First-principles data

Q: What does r2SCAN give for Ba2Pt4GaSb3 (space group P-4m2)?
A: The permittivity at 633 nm (ε1) is -3.3 and the permittivity at 633 nm (ε2) is 14.

Q: What does r²SCAN+rVV10 give for BaZr₄Te₈ (space group R-3m, No. 166)?
A: The permittivity at 633 nm (ε1) is 2.6 and the permittivity at 633 nm (ε2) is 4.5.

Q: What does r2SCAN give for Rh5CuIn4 (space group P4/mmm)?
A: The permittivity at 633 nm (ε1) is -1.7 and the permittivity at 633 nm (ε2) is 18.

Q: What does r2SCAN give for ScFeCoB₂ (space group I-4m2, No. 119)?
A: The permittivity at 633 nm (ε1) is -3.9 and the permittivity at 633 nm (ε2) is 23.

Q: What does r2SCAN give for Mg₂ZrRh₄Ge (space group P4/mmm, No. 123)?
A: The permittivity at 633 nm (ε1) is 7.4 and the permittivity at 633 nm (ε2) is 24.

Q: What does r2SCAN give for Ti₄Ta₂NbMo₂ (space group P-1, No. 2)?
A: The permittivity at 633 nm (ε1) is -4.6 and the permittivity at 633 nm (ε2) is 19.

Task: estimate the r2SCAN result for Mg5In2Ga (space group I4/mmm).
Answer: permittivity at 633 nm (ε1) -34 and permittivity at 633 nm (ε2) 23

Q: What does r2SCAN give for Ti₃SnC (space group Cmcm, No. 63)?
A: The permittivity at 633 nm (ε1) is 5.2 and the permittivity at 633 nm (ε2) is 15.

Q: What does r2SCAN give for Mn2Pd4AlSn (space group R-3m)?
A: The permittivity at 633 nm (ε1) is -5.2 and the permittivity at 633 nm (ε2) is 7.6.

Task: estimate the r²SCAN+rVV10 result for La4RhTe2Se (space group P2/m).
Answer: permittivity at 633 nm (ε1) 5.9 and permittivity at 633 nm (ε2) 6.4

Task: estimate the r2SCAN result for ScGa₂ (space group P6/mmm, No. 191).
Answer: permittivity at 633 nm (ε1) 4.8 and permittivity at 633 nm (ε2) 23

Q: What does r2SCAN give for BaCaZnIn (space group F-43m)?
A: The permittivity at 633 nm (ε1) is -5.8 and the permittivity at 633 nm (ε2) is 16.

Task: estimate the r2SCAN result for ZrPtAu (space group Cmcm).
Answer: permittivity at 633 nm (ε1) 14 and permittivity at 633 nm (ε2) 12

Q: What does r2SCAN give for Sr₂Pd₃Sb₂As (space group Immm, No. 71)?
A: The permittivity at 633 nm (ε1) is 1.5 and the permittivity at 633 nm (ε2) is 11.

Task: estimate the r2SCAN result for SrMgGa₃ (space group Cmcm, No. 63).
Answer: permittivity at 633 nm (ε1) 0.97 and permittivity at 633 nm (ε2) 17

Q: What does r2SCAN give for PtCu₂Zn (space group Pmmn, No. 59)?
A: The permittivity at 633 nm (ε1) is -8.9 and the permittivity at 633 nm (ε2) is 18.

Task: estimate the r2SCAN result for La₂ScAg₂ (space group P4/mbm, No. 127).
Answer: permittivity at 633 nm (ε1) -5.0 and permittivity at 633 nm (ε2) 10

Q: What does r2SCAN give for Mg₄Pt₂AlSi (space group P-6m2, No. 187)?
A: The permittivity at 633 nm (ε1) is 6.7 and the permittivity at 633 nm (ε2) is 17.

Q: What does r2SCAN give for marcasite-type CrSb₂?
A: The permittivity at 633 nm (ε1) is 12 and the permittivity at 633 nm (ε2) is 27.

Task: estimate the r2SCAN result for PtZnGe (space group P4/nmm, No. 129).
Answer: permittivity at 633 nm (ε1) -6.6 and permittivity at 633 nm (ε2) 15

Task: estimate the r2SCAN result for HfZr₂ (space group P-62m, No. 189).
Answer: permittivity at 633 nm (ε1) -1.6 and permittivity at 633 nm (ε2) 29

Task: estimate the r2SCAN result for CaNiIn₆ (space group P4/mmm, No. 123).
Answer: permittivity at 633 nm (ε1) -2.1 and permittivity at 633 nm (ε2) 34

Q: What does r2SCAN give for Zr₃AsN (space group Cmcm, No. 63)?
A: The permittivity at 633 nm (ε1) is -1.5 and the permittivity at 633 nm (ε2) is 21.

Q: What does r2SCAN give for Hf₆IrSn (space group R-3, No. 148)?
A: The permittivity at 633 nm (ε1) is 1.6 and the permittivity at 633 nm (ε2) is 24.

Q: What does r2SCAN give for Sc₃Pd₂PtGa₃ (space group P-62m, No. 189)?
A: The permittivity at 633 nm (ε1) is 3.9 and the permittivity at 633 nm (ε2) is 26.

Task: estimate the r2SCAN result for Mg2Pd8As (space group P4/mmm).
Answer: permittivity at 633 nm (ε1) -7.2 and permittivity at 633 nm (ε2) 22

Q: What does r2SCAN give for ordered Hf₀.₅Zr₁.₅Si (space group Fmm2, No. 42)?
A: The permittivity at 633 nm (ε1) is 3.4 and the permittivity at 633 nm (ε2) is 19.

Task: estimate the r2SCAN result for Ti2GaAl5 (space group Pbam).
Answer: permittivity at 633 nm (ε1) 5.3 and permittivity at 633 nm (ε2) 14

Task: estimate the r2SCAN result for Mg₂Ag₈Sn (space group C2/m, No. 12).
Answer: permittivity at 633 nm (ε1) -17 and permittivity at 633 nm (ε2) 9.8

Task: estimate the r2SCAN result for Sc₈PTe₃S₃ (space group R-3m, No. 166).
Answer: permittivity at 633 nm (ε1) 2.2 and permittivity at 633 nm (ε2) 11

Task: estimate the r2SCAN result for ZrTi₃Sb₂P₂ (space group P3m1, No. 156).
Answer: permittivity at 633 nm (ε1) 5.0 and permittivity at 633 nm (ε2) 16

Q: What does r2SCAN give for NbPd₅As (space group P4/mmm, No. 123)?
A: The permittivity at 633 nm (ε1) is -2.0 and the permittivity at 633 nm (ε2) is 32.